Calculations on GaHg₃AsTeF₄ (No. 156) with r²SCAN+rVV10 yield a calculated bandgap of 1.42 eV. Calculations on MgCu₃Ba₆Li₇Ge₄Si₂S₂₄ (No. 3) with HSE06 yield a calculated bandgap of 2.51 eV. With r²SCAN+rVV10, we obtain for InBa₃KAs₂Te₂ (No. 10) a calculated bandgap of 1.15 eV. With QSGW, we obtain for Zn₃Mg₂TeS₄ (No. 160) a calculated bandgap of 2.47 eV. Calculations on KGaTi2O6 (Cmcm) with HSE06 yield a calculated bandgap of 4.86 eV. With HSE06, we obtain for Mg₃As₂O₈ (No. 212) a calculated bandgap of 5.26 eV. Calculations on AlBePSe (No. 156) with HSE06 yield a calculated bandgap of 2.71 eV. With HSE06, we obtain for AlIn₂Mg₄CuAgLiS₁₀ (No. 1) a calculated bandgap of 2.69 eV. With HSE06, we obtain for Tl₂GeO₃ (No. 36) a calculated bandgap of 2.30 eV. Calculations on W₆HfMnLa₂O₂₄ (No. 1) with HSE06 yield a calculated bandgap of 4.51 eV. Calculations on Al₂BeO₄ (No. 62) with DD-r²SCANH yield a calculated bandgap of 10.45 eV. In experiments on it, the band gap is 9.0 eV (approximate value). With HSE06, we obtain for CuZnBeSi4BN8 (Pmn21) a calculated bandgap of 4.52 eV. With DD-r²SCANH, we obtain for SiO₂ (No. 122) a calculated bandgap of 10.81 eV. As measured, SiO2 (quartz, P3121) has a band gap of 9.0 eV (approximate). Calculations on Ba₁₀K₂Si₄O₁₉ (No. 83) with HSE06 yield a calculated bandgap of 3.19 eV. Calculations on NbNaO₃ (No. 70) with HSE06 yield a calculated bandgap of 5.15 eV. When NbNaO3 (Pbcm) is measured, the band gap is 3.28 eV (approximate). Calculations on Hf₁₂Mg₄N₁₆H (No. 8) (no spin) with r2SCAN yield a calculated bandgap of 0.00 eV. With r2SCAN, we obtain for GdKOF₂ (No. 62) a calculated bandgap of 3.50 eV. With HSE06, we obtain for AuCs₂I₅ (No. 107) a calculated bandgap of 1.15 eV. With HSE06, we obtain for Bi₂TeS₂ (No. 150) a calculated bandgap of 1.30 eV. Calculations on V₅S₄ (No. 87) with HSE06 yield a calculated bandgap of 1.03 eV. With HSE06, we obtain for Ir₂Ba₇O₁₃ (No. 5) a calculated bandgap of 1.90 eV. Calculations on NaRbCsPO₄ (No. 198) with r2SCAN yield a calculated bandgap of 4.74 eV. With HSE06, we obtain for CdS₂ (No. 61) a calculated bandgap of 2.07 eV. With r2SCAN, we obtain for TaZrN₂ (No. 166) a calculated bandgap of 0.00 eV.